r²SCAN+rVV10 gives AlNaK$_2$As$_2$ in Ibam a bulk over shear modulus of 1.60, a longitudinal sound speed of 4.13 km/s, a transverse sound speed of 2.41 km/s, a mean sound speed of 2.68 km/s, a Debye temperature of 267 K and a minimum lattice thermal conductivity of 0.56 W/(m K).